DFT results

Q: What does r2SCAN give for a Zn atom (with a share of the trapped electrons; neighbours O at 2.03, 2.06 and 2.07 Å; nearest metal Ga at 2.56 Å; 1.42 Å from the defect) at an O vacancy (charge 0; the missing O was bonded to 1 Ga and 3 Zn; nearest metals Zn at 1.4 Å, Ga at 1.6 Å, Zn at 2.4 Å, Zn at 2.6 Å and Zn at 3.3 Å) in In-Ga-Zn oxide (amorphous, 1:3:6 metal atomic ratio) (remark: not checked against measurements; a learned potential made the glass; includes a lasting rearrangement of the glass; with the core hole its sign may differ)?
A: The Zn 1s binding energy shift in the initial-state approximation, relative to the Zn mean in the pristine film is 0.61 eV and the initial-state Zn 1s core-level binding energy shift relative to the same atom in the defect-free structure is 0.55 eV.

Q: What does r2SCAN give for a Zn atom (bonded to 5 O; 3.90 Å from the defect) at interstitial H (charge -1; as H on metal; nearest metals Zn at 1.7 Å, Zn at 1.8 Å, Ga at 3.0 Å, Ga at 3.1 Å and Ga at 3.1 Å) in a-GaZnO (Ga:Zn = 1:1) (remark: not checked against measurements; a learned potential made the glass; usually not the lowest form at this charge; without the cell's charged background, about 0.2 eV higher per unit of positive charge; with the core hole its sign may differ)?
A: The Zn 1s binding energy shift in the initial-state approximation, relative to the Zn mean in the pristine film is -0.20 eV and the initial-state Zn 1s core-level binding energy shift relative to the same atom in the defect-free structure is 0.03 eV.